Simulation summary

| crystal | symmetry | system | method | remark | result |
|---|---|---|---|---|---|
| Ag<sub>2</sub>GaAl<sub>6</sub> (100) surface | No. 12 | 4.2 Å thick layer | DFT (PBEsol) | - | γ<sub>surf</sub> 1.14 J m⁻² |
| HfV2P | Cmcm | - | HSE06 hybrid DFT | doubtful: it includes the strain energy of another functional's geometry | formation energy from the elements -0.95 eV per atom |
| SrHOBr (11-20) surface | No. 186 | 10.4 Å thick layer | r2SCAN+D3(BJ) | - | E<sub>vac</sub> − E<sub>VBM</sub> 6.23 eV |
| Sc<sub>6</sub>Ge<sub>2</sub>PTe<sub>3</sub> (010) surface | No. 12 | 17.7 Å thick layer | r2SCAN+D3(BJ)-ATM+SOC | - | γ<sub>surf</sub> 1.42 J m⁻² |
| ScHfPt<sub>6</sub> | No. 123 | neutral hafnium on the scandium site (Hf<sub>Sc</sub>), 32-atom supercell | r2SCAN+SOC | - | D(E) averaged from about 0.4 eV below to about 0.4 eV above E<sub>F</sub> 0.401 states/eV per atom |
| Cu<sub>2</sub>AlTeSe<sub>2</sub> (100) surface | No. 36 | 11.8 Å thick layer | r2SCAN meta-GGA | - | D(E) averaged from about 0.2 eV below to about 0.2 eV above E<sub>F</sub> 0.641 states/eV per atom |
| Sc2Sb | P4/nmm | (101) surface, 3.7 Å film | HSE06 hybrid DFT | - | calculated band gap 0.00 eV |
| Mg5ZnN4 | Pmmn | - | SCAN | - | calculated largest energy gap near the Fermi level 1.373 eV; calculated energy of the lowest unoccupied state relative to the highest occupied state 1.373 eV |
| Pd<sub>2</sub>PtSn<sub>2</sub> (100) surface | No. 36 | 4.3 Å thick layer | DFT (PBEsol) | - | work function φ 4.56 eV |
| Ba<sub>2</sub>La<sub>2</sub>NiTe<sub>2</sub>O<sub>12</sub> | No. 148 | neutral nickel interstitial (Ni<sub>i</sub>), 38-atom cell, chemical potentials of the pure elements | DFT (PBEsol) | - | defect formation enthalpy ΔH<sub>f</sub> 3.11 eV |
| Au8Ag3Al2 | Cmmm | (010) surface, 7.5 Å film | r2SCAN+SOC | doubtful: it includes the strain energy of another functional's geometry | γ<sub>surf</sub> 1.14 J m⁻² |
| BaAg<sub>2</sub>GeSe<sub>2</sub>S<sub>2</sub> | No. 42 | - | SevenNet-l3i5 (machine-learned potential) | - | formation energy from the elements -0.75 eV per atom |
| ordered LaP<sub>0.8</sub>Sb<sub>0.2</sub> (100) surface | No. 12 | 6.2 Å thick layer | vdW-DF-cx | - | D(E) averaged from about 0.2 eV below to about 0.2 eV above E<sub>F</sub> 0.564 states/eV per atom |
| Mn<sub>3</sub>FeB<sub>3</sub>C | No. 6 | - | r2SCAN meta-GGA | - | D(E) averaged from about 0.4 eV below to about 0.4 eV above E<sub>F</sub> 0.366 states/eV per atom; degree of spin polarisation around E<sub>F</sub> 5.96 %; Voigt–Reuss–Hill shear modulus 162.0 GPa; aggregate Young's modulus Y (VRH) 388.8 GPa; highest spin moment of any atom 2.757 Bohr magnetons; Poisson's ratio (Voigt–Reuss–Hill average) 0.200 |
| IrCo<sub>2</sub>Al | - | (110)-oriented slab, thickness ~7 Å, Cu replacing the outermost Al atoms | DFT (PBEsol) | - | net magnetization 0.37 μ_B/atom |
| Ga<sub>4</sub>SiGeSe<sub>2</sub> | No. 82 | - | M06-SX | - | conduction-band effective mass 0.08 m₀ |
| Cs<sub>2</sub>MgFeC<sub>6</sub>N<sub>6</sub> | No. 225 | boron substituting for carbon (B<sub>C</sub>), substitution level 1/12 | r2SCAN meta-GGA | - | calculated largest energy gap near the Fermi level 3.128 eV; calculated energy of the lowest unoccupied state relative to the highest occupied state 0.240 eV |
| Pd<sub>3</sub>Ni<sub>4</sub> (11-20) surface | No. 160 | 5.2 Å thick layer | DFT (PBEsol) | - | net magnetization 0.58 μ_B/atom |
| NbTaSi3C5 | P3m1 | N substituting for C (site 3 of 5), 20% N | DFT (PBEsol) | - | D(E) averaged from about 0.4 eV below to about 0.4 eV above E<sub>F</sub> 0.309 states/eV per atom |
| Sc<sub>2</sub>AsS (11-20) surface | No. 166 | 13.1 Å thick layer | optB86b-vdW | - | D(E) averaged from about 0.2 eV below to about 0.2 eV above E<sub>F</sub> 0.532 states/eV per atom |
| LiZrRhPb | No. 216 | - | HISS+SOC | - | calculated direct gap E<sub>g</sub>,dir 2.148 eV |
| CaLa<sub>2</sub>Zn (001) surface | No. 71 | 12.3 Å thick layer | r2SCAN+SOC | - | calculated band gap 0.00 eV |
| Ti<sub>2</sub>WAl (110) surface | No. 225 | 4.5 Å thick layer | AM05 | doubtful: it includes the strain energy of another functional's geometry | γ<sub>surf</sub> 2.51 J m⁻² |
| PdCu<sub>4</sub>Zn<sub>5</sub> | No. 123 | - | HSE06 hybrid DFT | - | D(E) averaged from about 0.2 eV below to about 0.2 eV above E<sub>F</sub> 0.236 states/eV per atom |
| Ba<sub>3</sub>LaY<sub>3</sub>O<sub>9</sub> | No. 146 | - | SevenNet-l3i5 (machine-learned potential) | - | bulk modulus B 99 GPa |
| MgGaAlSe<sub>3</sub>Te | No. 1 | - | TPSS | - | calculated largest energy gap near the Fermi level 2.050 eV; calculated energy of the lowest unoccupied state relative to the highest occupied state 2.050 eV |
| La<sub>2</sub>Rh<sub>3</sub>Ge | No. 166 | neutral rhodium vacancy defect (Vac<sub>Rh</sub>), 24-atom supercell | r2SCAN meta-GGA | - | D(E) averaged from about 0.4 eV below to about 0.4 eV above E<sub>F</sub> 0.545 states/eV per atom |
| Ta3ReSe8 | Imm2 | neutral Se vacancy (site 1 of 4), 24-atom cell, from the pure elements | optPBE-vdW | doubtful: it includes the strain energy of another functional's geometry | defect formation enthalpy ΔH<sub>f</sub> 2.86 eV |
| Ta<sub>4</sub>WRu<sub>3</sub> | No. 139 | - | r2SCAN+D3(BJ)+SOC | - | D(E) averaged from about 0.4 eV below to about 0.4 eV above E<sub>F</sub> 0.801 states/eV per atom |
| MoP2 | Cmc21 | Ag substituting for Mo, 8.33% Ag | r2SCAN meta-GGA | - | D(E) averaged from about 0.4 eV below to about 0.4 eV above E<sub>F</sub> 0.210 states/eV per atom |
| K<sub>2</sub>MgGeS<sub>4</sub> (100) surface | No. 5 | 10.6 Å thick layer | DFT (PBEsol) | - | CBM depth below vacuum 3.37 eV |
| Li<sub>2</sub>NbF<sub>6</sub> (10-11) surface | No. 162 | 12.5 Å thick layer | r2SCAN meta-GGA | - | average nearest-neighbor distance 1.928 Å; slab thickness between the outermost nuclei 13.02 Å; shortest interatomic contact 1.833 Å |